Simulation summary

NaSbTe2 (R-3m) by r²SCAN → bulk modulus 31 GPa
Sc2SnO5 (Cmcm, #63) by r²SCAN → bulk modulus 167 GPa
La2Pd2Al (C2/c, #15) by r²SCAN → bulk modulus 80 GPa
LiNiRuSi (F-43m, #216) by r²SCAN → bulk modulus 195 GPa
CuBiSbAs (P4/mmm, #123) by r²SCAN → bulk modulus 72 GPa
CuAl7Ti8N16 (P-1, #2) by PBEsol → bulk modulus 271 GPa
Mg3Au (P63/mmc, #194) by r²SCAN → bulk modulus 64 GPa
Ta18AlGe11 (C2, #5) by r²SCAN → bulk modulus 205 GPa
raspite-type PbWO4 by r2SCAN+rVV10 → bulk modulus 65 GPa; vs expt.: PbWO4 (scheelite, I41/a): bulk modulus 64 GPa (298 K, isothermal, K' fixed at 4, high-pressure X-ray diffraction)
NaBi5Nb4O18 (Cm, #8) by r²SCAN → bulk modulus 68 GPa
TlSmS2 (R-3m) by r2SCAN+rVV10 → bulk modulus 51 GPa
Ta5Mo4 (I4/mmm) by r²SCAN → bulk modulus 233 GPa
CsAg2BiS3 (P21/c) by r²SCAN → bulk modulus 27 GPa
BaMg12Au6 (R-3m) by r²SCAN → bulk modulus 46 GPa
C6H4B2N2SeCl6 (C2/c) by r2SCAN+rVV10 → bulk modulus 13 GPa
orthorhombic K3SbS4 by r2SCAN+rVV10 → bulk modulus 19 GPa
NbSi (Cmcm, #63) by PBEsol → bulk modulus 198 GPa
Fe3Zn (Fm-3m, #225) by r²SCAN → bulk modulus 162 GPa
Na5Mn2(CO3)2(PO4)2 (P-1, #2) by r2SCAN+U → bulk modulus 61 GPa
Mn7Si3O14 (P21, #4) by r²SCAN → bulk modulus 119 GPa
CsHg2Br5 (P21/m, #11) by r2SCAN+rVV10 → bulk modulus 16 GPa
CoGeO3 (C2/c, #15) by r²SCAN → bulk modulus 135 GPa
Zr6ZnGa (Fm-3m, #225) by r²SCAN → bulk modulus 100 GPa
La2Pd3Cd (Pmc21) by r²SCAN → bulk modulus 84 GPa
Cu8Cd3PdSn4Te8Se8 (Imm2, #44) by r2SCAN+rVV10 → bulk modulus 59 GPa
Y3Sc2Ge3 (P63/mcm, #193) by r²SCAN → bulk modulus 80 GPa
NbRu6Al5 (Immm, #71) by r²SCAN → bulk modulus 229 GPa
ZnMnO(AsO4) (Pnma) by r2SCAN+U → bulk modulus 68 GPa
ThIrGa (P-62m, #189) by PBEsol → bulk modulus 146 GPa
WCo7 (P-6m2, #187) by r²SCAN → bulk modulus 231 GPa
Ca3Pd2Sn2 (Pbcm, #57) by r²SCAN → bulk modulus 57 GPa
YPd6Si4 (P-6m2, #187) by r²SCAN → bulk modulus 172 GPa